Computed values

Formula; Symmetry; Method; ⟨d⟩ from the Ti site to its 5 NNs [Å]
La2ScTiO6; Pm; DFT (PBEsol); 1.969